DFT results

Crystal & Symmetry & Case & Functional & Remark & Result & experiment \\
\hline
rhombohedral Ca3SiO5 & #160 & +1% strain applied along the [0001] axis & PBEsol & - & lowest zone-center optical phonon frequency (negative if imaginary) 73.97 cm-1; mean clamped-ion dielectric constant 3.273; directionally averaged long-wavelength refractive index 1.809; birefringence n∥ − n⊥ relative to the optic axis 0.004 & unstrained Ca3SiO5 (hatrurite, R3m): refractive index 1.718 (at 589 nm, along c), size of the birefringence 0.006 (at 589 nm, approximate value, natural mineral) \\
Al6As5Sb & C222 & at 3 GPa & PBEsol & - & calculated energy band gap 1.05 eV & - \\
HfZr3CN3 & #156 & - & r²SCAN & - & ΔHf -1.64 eV/atom & - \\
ScVO4 & #13 & - & r²SCAN+D3(BJ)-ATM & - & electron effective mass m* 3.31 m0 & - \\
Sr3PBr3 & #221 & - & r²SCAN+D3(BJ)-ATM & - & direction-averaged hole mass mh (harmonic mean) 0.447 m0 & - \\
RbK4AuSb2 & #166 & - & SevenNet-0+D3(BJ) (machine-learned potential) & without LO-TO splitting & highest phonon wavenumber at q = 0 (without LO–TO splitting) 169 cm-1 & - \\
Ti2Ru3Al & #123 & +2.4% isotropic strain within the (001) plane & SevenNet-l3i5 (machine-learned potential) & - & lowest zone-center optical phonon frequency (negative if imaginary) 96.96 cm-1 & - \\
BaCuGaSi2 & I-4m2 & - & HISS & - & DOS near EF (about ±0.2 eV) 0.149 states/eV per atom & - \\
LuCo2Ge2 & I4/mmm & - & LDA & - & volume 14.5 Å^3/atom & - \\
Sr4PbSe5 & #87 & - & PBEsol & - & lowest zone-center optical phonon frequency (negative if imaginary) 45.50 cm-1; mean clamped-ion dielectric constant 6.874; directionally averaged long-wavelength refractive index 2.622; birefringence n∥ − n⊥ relative to the optic axis 0.271 & - \\
CdAl4P4Te & #160 & uniaxially strained by +2% along [11-20], zero transverse strain & r²SCAN & without LO-TO splitting & highest phonon wavenumber at q = 0 (without LO–TO splitting) 446 cm-1 & - \\
CuSbS & #31 & - & LDA & - & ΔHf -0.17 eV/atom & - \\
Sc3Ru2Pt & #65 & - & r²SCAN+rVV10 & - & DOS near EF (about ±0.2 eV) 0.417 states/eV per atom & - \\
K3NaAg2Te3 & Amm2 & - & SevenNet-l3i5 (machine-learned potential) & - & ΔHf -0.73 eV/atom & - \\
B1 MgS & - & - & PBEsol & - & highest Γ-point phonon frequency of the simulation cell 244.4 cm-1 & - \\
CsNaCdS2 & #119 & - & PBEsol & without LO-TO splitting & highest phonon wavenumber at q = 0 (without LO–TO splitting) 290 cm-1 & - \\